hydroxylated monoclinic ZrO₂(001) surface bearing 7.5 bridging OH/nm², after 0.9 OH/nm² were substituted by Cl, 1.07 nm² surface cell / r2SCAN+rVV10 (remark: from a provisional projection) / mean ICOHP per Cl-Zr bond, added Cl with 2 Zr neighbors -2.71 eV / average covalent bond order ICOBI between Cl and Zr for newly added Cl bonded to 2 Zr 0.43